Simulation summary

| Crystal | System | Theory | Remark | ²⁷Al quadrupolar coupling constant [MHz] | Voronoi spin population of the atom [electrons] |
|---|---|---|---|---|---|
| AlN (aluminum nitride) | aluminum vacancy complexed with a substitutional germanium impurity at the aluminum site (V_Al–Ge_Al), charge 0, spin 1, about C1 symmetry, nucleus: Al with 4 N at 1.87 to 1.92 Å, 4.59 Å from the atom with the most spin | PBEsol on HSE06 geometries | - | 5.93 | -0.001 |
| theta-Al2O3 | substitutional fluorine impurity at the oxygen site complexed with a substitutional fluorine impurity at the oxygen site (F_O–F_O), charge +1, spin 1/2, on the O site with 3 Al at a mean 1.83 Å and the O site with 3 Al at a mean 1.79 Å, about C1 symmetry, nucleus: Al with 2 O at 1.76 to 1.77 Å and 2 F at 1.85 to 1.90 Å, with the most spin | PBEsol on HSE06 geometries | this charge is never the stable one | 17.0 | 0.304 |